the gas-phase reaction Al(N(CH3)2)2(hfac) → Al(N(CH3)2)2 + hfac (hfac: hexafluoroacetylacetonate) was studied in RPBE//PBE0-D3(BJ) (remark: not checked against measurements), where its reaction enthalpy at 298 K equals 486.9 kJ mol⁻¹.